[r2SCAN+rVV10] W (110), bare, reaction Hf(NMe2)4 → C8H23HfN4* + H* (by C-H scission; Hf(NMe2)4 = tetrakis(dimethylamido)hafnium) at a full inhibitor layer of dichlorodimethylsilane (bound by SiMe2Cl2 → SiC2H6* + 2 Cl*; 2.0 per nm²), less one molecule per cell,, supercell area of 1.48 nm²: Bader charge of the reacting W atom at the transition state = 0.14 e, Bader charge of the reacting C atom at the transition state = 0.53 e, Bader charge of the reacting H atom at the transition state = -0.31 e